Computed values

- ZnInGaO4 (space group R3m): Boltzmann equation in r2SCAN relative coherence contribution to the lattice thermal conductivity at 300 K (BTE, r2SCAN) 0.99 %, ratio of maximum to minimum directional lattice thermal conductivity at 300 K from the Boltzmann transport equation with the r2SCAN functional 1.51, smallest principal value of the lattice thermal conductivity tensor at 300 K from the Boltzmann transport equation with r²SCAN 16.75 W m-1 K-1, mean fractional phonon linewidth at T = 300 K from r²SCAN Boltzmann transport calculations 1.37 %, orientation-averaged phonon thermal conductivity at 300 K from r²SCAN Boltzmann transport calculations 22.39 W m-1 K-1
- NbI₃Cl (space group C2/m, monoclinic): Boltzmann equation in r2SCAN+rVV10 relative coherence contribution to the lattice thermal conductivity at 300 K (BTE, r2SCAN) 8.04 %, ratio of maximum to minimum directional lattice thermal conductivity at 300 K from the Boltzmann transport equation with the r2SCAN functional 7.63, smallest principal value of the lattice thermal conductivity tensor at 300 K from the Boltzmann transport equation with r²SCAN 0.43 W m-1 K-1, mean fractional phonon linewidth at T = 300 K from r²SCAN Boltzmann transport calculations 2.83 %, direction-averaged lattice thermal conductivity κL at 300 K from dispersion-corrected r2SCAN 1.44 W m-1 K-1
- CaIn2P2 (space group P63/mmc): Boltzmann equation in r2SCAN relative coherence contribution to the lattice thermal conductivity at 300 K (BTE, r2SCAN) 2.00 %, ratio of maximum to minimum directional lattice thermal conductivity at 300 K from the Boltzmann transport equation with the r2SCAN functional 1.17, smallest principal value of the lattice thermal conductivity tensor at 300 K from the Boltzmann transport equation with r²SCAN 5.39 W m-1 K-1, mean fractional phonon linewidth at T = 300 K from r²SCAN Boltzmann transport calculations 1.50 %, orientation-averaged phonon thermal conductivity at 300 K from r²SCAN Boltzmann transport calculations 6.02 W m-1 K-1, direction-averaged κL (r2SCAN, 300 K, 20 nm grains) 1.96 W m-1 K-1
- TlAgCdTe3 (space group Cm): Boltzmann equation in r2SCAN relative coherence contribution to the lattice thermal conductivity at 300 K (BTE, r2SCAN) 4.00 %, mean fractional phonon linewidth at T = 300 K from r²SCAN Boltzmann transport calculations 4.30 %
- Bi₄SnTe₇ (space group P-3m1, trigonal): Boltzmann equation in r2SCAN+rVV10 relative coherence contribution to the lattice thermal conductivity at 300 K (BTE, r2SCAN) 13.79 %, ratio of maximum to minimum directional lattice thermal conductivity at 300 K from the Boltzmann transport equation with the r2SCAN functional 2.89, smallest principal value of the lattice thermal conductivity tensor at 300 K from the Boltzmann transport equation with r²SCAN 0.57 W m-1 K-1, mean fractional phonon linewidth at T = 300 K from r²SCAN Boltzmann transport calculations 2.51 %, orientation-averaged phonon thermal conductivity at 300 K from r²SCAN Boltzmann transport calculations 1.30 W m-1 K-1
- Ag₂BeGeO₄ (space group I-4, tetragonal): Boltzmann equation in r2SCAN relative coherence contribution to the lattice thermal conductivity at 300 K (BTE, r2SCAN) 15.73 %, ratio of maximum to minimum directional lattice thermal conductivity at 300 K from the Boltzmann transport equation with the r2SCAN functional 1.49, smallest principal value of the lattice thermal conductivity tensor at 300 K from the Boltzmann transport equation with r²SCAN 1.31 W m-1 K-1, mean fractional phonon linewidth at T = 300 K from r²SCAN Boltzmann transport calculations 4.18 %, orientation-averaged phonon thermal conductivity at 300 K from r²SCAN Boltzmann transport calculations 1.73 W m-1 K-1
- Ag2MgSiSeS3 (space group Cm): Boltzmann equation in r2SCAN relative coherence contribution to the lattice thermal conductivity at 300 K (BTE, r2SCAN) 19.14 %, ratio of maximum to minimum directional lattice thermal conductivity at 300 K from the Boltzmann transport equation with the r2SCAN functional 1.68, smallest principal value of the lattice thermal conductivity tensor at 300 K from the Boltzmann transport equation with r²SCAN 0.68 W m-1 K-1, mean fractional phonon linewidth at T = 300 K from r²SCAN Boltzmann transport calculations 5.41 %, average lattice thermal conductivity at 300 K (r2SCAN) 0.884 W m-1 K-1
- Ba6CeO8 (space group Fm-3m): Boltzmann equation in r2SCAN relative coherence contribution to the lattice thermal conductivity at 300 K (BTE, r2SCAN) 20.20 %, ratio of maximum to minimum directional lattice thermal conductivity at 300 K from the Boltzmann transport equation with the r2SCAN functional 1.00, smallest principal value of the lattice thermal conductivity tensor at 300 K from the Boltzmann transport equation with r²SCAN 1.76 W m-1 K-1, mean fractional phonon linewidth at T = 300 K from r²SCAN Boltzmann transport calculations 6.86 %, average lattice thermal conductivity at 300 K (r2SCAN) 1.76 W m-1 K-1
- hexagonal perovskite Ba₅Ta₄O₁₅: Boltzmann equation in r2SCAN relative coherence contribution to the lattice thermal conductivity at 300 K (BTE, r2SCAN) 13.41 %, ratio of maximum to minimum directional lattice thermal conductivity at 300 K from the Boltzmann transport equation with the r2SCAN functional 1.61, smallest principal value of the lattice thermal conductivity tensor at 300 K from the Boltzmann transport equation with r²SCAN 2.41 W m-1 K-1, mean fractional phonon linewidth at T = 300 K from r²SCAN Boltzmann transport calculations 1.94 %, average lattice thermal conductivity at 300 K (r2SCAN) 3.38 W m-1 K-1
- defect chalcopyrite ZnGa₂S₄: Boltzmann equation in r2SCAN relative coherence contribution to the lattice thermal conductivity at 300 K (BTE, r2SCAN) 0.45 %, ratio of maximum to minimum directional lattice thermal conductivity at 300 K from the Boltzmann transport equation with the r2SCAN functional 1.34, smallest principal value of the lattice thermal conductivity tensor at 300 K from the Boltzmann transport equation with r²SCAN 13.70 W m-1 K-1, mean fractional phonon linewidth at T = 300 K from r²SCAN Boltzmann transport calculations 0.85 %, average lattice thermal conductivity at 300 K (r2SCAN) 15.2 W m-1 K-1
- Ag2HgSnTe4 (space group I-42m): Boltzmann equation in r2SCAN+rVV10 relative coherence contribution to the lattice thermal conductivity at 300 K (BTE, r2SCAN) 12.01 %, mean fractional phonon linewidth at T = 300 K from r²SCAN Boltzmann transport calculations 6.28 %
- Ca₂CdO₃ (space group P-3m1, trigonal): Boltzmann equation in r2SCAN relative coherence contribution to the lattice thermal conductivity at 300 K (BTE, r2SCAN) 3.35 %, ratio of maximum to minimum directional lattice thermal conductivity at 300 K from the Boltzmann transport equation with the r2SCAN functional 1.69, smallest principal value of the lattice thermal conductivity tensor at 300 K from the Boltzmann transport equation with r²SCAN 5.66 W m-1 K-1, mean fractional phonon linewidth at T = 300 K from r²SCAN Boltzmann transport calculations 2.21 %, orientation-averaged phonon thermal conductivity at 300 K from r²SCAN Boltzmann transport calculations 8.27 W m-1 K-1, direction-averaged κL (r2SCAN, 300 K, 20 nm grains) 4.11 W m-1 K-1